Within DFT (PBEsol), the band of the symmetric B-H stretch of BH2 bonded to B and N (2 modes per cell) at the reacting site after the step N-H* + B2H6 → N-B2H5* + H2 on β-Si3N4(0001) with NH2 and NH coverages of 6.0 and 6.0 nm⁻² (cell area 1.5 nm²) (remark: not checked against measurements; the product may have lower forms; rough, from few k-points) is found to have an integrated IR absorption intensity per cell, summed over both in-plane polarisations of 270 km/mol.

acidic Sn–O hydrolysis (cluster: Sn(OH)-OSnOH, model for: SnO, etchant: aq. H3O⁺) (hydrolytic pathway, 1 M etchant, 3 added explicit waters) was studied in ωB97M-V/SMD//B3LYP-D4 (remark: this method missed its lab check; no saddle was found, so a constrained structure stands in for it; includes the metal's uptake of water; the metal may hold too few waters; forms with a further bridge, which can be much lower, were left out), where its electronic energy of the transition state relative to the separated reactants (Sn-O forms and Sn-O breaks) equals -137.6 kJ/mol.

Ordered Be-for-Al substitution (1 per 8 Al sites) in aluminium nitride (P63mc) (wurtzite phase, neutral Al7BeN8 cell with P3m1 symmetry, under uniaxial tensile stress in the [0001] direction) was studied in DFT (r2SCAN) (remark: the cell distorts with no load, and only one orientation of that was followed), where its energy relative to the unstrained structure at 1% tensile strain equals 0.7 meV atom⁻¹, its energy relative to the unstrained structure at 2.5% tensile strain equals 4.8 meV atom⁻¹, its energy relative to the unstrained structure at 5% tensile strain equals 19.7 meV atom⁻¹ and its energy relative to the unstrained structure at 12.5% tensile strain equals 123.6 meV atom⁻¹.

the ligand-exchange pathway from W(CH3)3Br2 + Al(CH3)3 to W(CH3)4Br + Al(CH3)2Br in the gas phase was studied in ωB97M-V//ωB97X-D3(BJ) (remark: not checked against measurements; strong spin-orbit coupling is left out), where its ΔrH(298 K) equals -9.3 kJ/mol, its reaction Gibbs energy ΔrG at 100 °C and 1 bar equals -11.1 kJ/mol, its reaction Gibbs energy ΔrG at 200 °C and 1 bar equals -12.5 kJ/mol, its reaction Gibbs energy ΔrG at 300 °C and 1 bar equals -14.1 kJ/mol and its reaction Gibbs energy ΔrG at 400 °C and 1 bar equals -15.7 kJ/mol.